Calculated properties

HfZrO4 [I41/a] was studied in PBEsol (remark: doubtful), where its hole effective mass m_h* harmonically averaged over directions equals 1.553 m₀.

Within r2SCAN+D3(BJ), Mg2CaHgO4 [R3m] is found to have a hole effective mass m_h* harmonically averaged over directions of 1.427 m₀.

Within PBE+D3(BJ), rock-salt ZnO [Fm-3m] (-0.8% biaxial strain in the (001) plane) (remark: doubtful) is found to have a hole effective mass m_h* harmonically averaged over directions of 0.757 m₀. Experimentally, unstrained ZnO (wurtzite, P63mc) has a hole mass of 0.59 m_e.

WMo3Te8 [P-6m2] was studied in LDA (remark: doubtful), where its hole effective mass m_h* harmonically averaged over directions equals 1.565 m₀.